Calculated properties

MgAs2Te4 (R-3m) / r²SCAN+rVV10 / magnetic moment per atom: 0.00 μB per atom
YNiBi (#131) / r2SCAN / magnetic moment per atom: 0.00 μB per atom
TiNbO2 (#166) / r²SCAN+U / magnetic moment per atom: 0.10 μB per atom
Ti2V4C5 (#12) / r2SCAN / magnetic moment per atom: 0.00 μB per atom
barium hexaboride (BaB6) (#221) / r2SCAN / magnetic moment per atom: 0.00 μB per atom
TiV4C (#129) / r2SCAN / magnetic moment per atom: 0.00 μB per atom
In4O5(NO3)2 (#5) / r²SCAN+rVV10 / magnetic moment per atom: 0.00 μB per atom
MgCo2(AsO4)2 (#12) / r²SCAN+U / magnetic moment per atom: 0.00 μB per atom
(Se2S2)(SO3F)2 (#2) / HSE06+D3 / magnetic moment per atom: 0.00 μB per atom
Zn4In3AlP4Te4 (R3m) / r2SCAN / magnetic moment per atom: 0.00 μB per atom
antimony arsenide (SbAs) (#198) / r2SCAN / magnetic moment per atom: 0.00 μB per atom
HfTi4B4C3 (P-3m1) / r2SCAN / magnetic moment per atom: 0.00 μB per atom
HgMo2Te4 (#164) / r²SCAN+rVV10 / magnetic moment per atom: 0.00 μB per atom
LuYFe4 (#216) / r2SCAN / magnetic moment per atom: 1.24 μB per atom
WReB4 (Pmm2) / r2SCAN / magnetic moment per atom: 0.00 μB per atom
ZrNH (#62) / r2SCAN / magnetic moment per atom: 0.00 μB per atom
PaNiC2 (P4/nmm) / r2SCAN / magnetic moment per atom: 0.00 μB per atom
Bi2TeS2 (R3m) / r2SCAN / magnetic moment per atom: 0.00 μB per atom
Y3Th6N8 (P-31m) / r2SCAN / magnetic moment per atom: 0.00 μB per atom
CaHf3S6 (#12) / PBEsol / magnetic moment per atom: 0.00 μB per atom
Th6Ni5Bi8 (#82) / r2SCAN / magnetic moment per atom: 0.00 μB per atom
Al2SnSi2O8 (#15) / r2SCAN / magnetic moment per atom: 0.00 μB per atom
Rh2IrTe3 (#194) / r²SCAN+rVV10 / magnetic moment per atom: 0.00 μB per atom
Li2Ba4SrGa2P4H2S2 (Pc) / r2SCAN / magnetic moment per atom: 0.00 μB per atom